We ran DFT-r2SCAN on vacancy-mediated Os diffusion in WC in P-6m2 (C-substitutional, in a pair with V_C, rich limits at Δμ_i = 0 or zero vacancy formation energy, whichever is reached first, without other compounds) (remark: this method missed its lab check; an upper bound; diffusion in real samples may be far faster) and found that its activation energy of diffusion with equilibrium vacancies (W-rich) is 4.77 eV and its activation energy of diffusion with equilibrium vacancies (C-rich) is 5.23 eV.